Calculated properties

Compound, System, Theory, Mean bond length from Fe to the ligand's alcohol O [Å], d_av(Fe–O_carboxyl) [Å], Average iron–water bond length [Å], Number of hydrogen bonds accepted from the solute by outer-shell water molecules, Number of H-bonds accepted from outer-shell waters
[Fe(C3H5O3)(H2O)4]²⁺ complex in water, "octahedral, sextet, ligand bound by 1 alcohol O and 1 carboxyl O, protonated at carboxyl O; ligand, in any protonation state: L-lactate", B3LYP-D4/C-PCM with 12 explicit outer waters, 1.893, 2.073, 2.084, 9, 4